GGA-PBEsol run on CoSc₂Lu₄O₁₂ (#1) finished: energy of formation = -2.94 eV per atom
AM05 run on SnInLaCa (#38) (remark: doubtful: it includes the strain energy of another functional's geometry) finished: energy of formation = -0.62 eV per atom
r2SCAN meta-GGA run on LaBaN (#129) finished: energy of formation = -0.91 eV per atom
PET-OMat-S (machine-learned potential) run on Co₅Pt₆Si (#65) finished: energy of formation = -0.17 eV per atom